{"compound": "Fe3GaSi2", "space_group": "P6/mmm", "system": "wavelength: 413, thickness: 10", "method": "r²SCAN, from the optical spectrum", "Drude plasma energy ħω_p [eV]": 2.60}
{"compound": "HgSbAs", "space_group": "P3m1", "method": "r²SCAN, from the optical spectrum", "Drude plasma energy ħω_p [eV]": 5.03}
{"compound": "Nb₅S₂", "space_group": "I4/mmm", "method": "r²SCAN, from the optical spectrum", "Drude plasma energy ħω_p [eV]": 3.96}
{"compound": "Sr₂PtZn₃", "space_group": "Fmmm", "method": "r²SCAN, from the optical spectrum", "Drude plasma energy ħω_p [eV]": 4.72}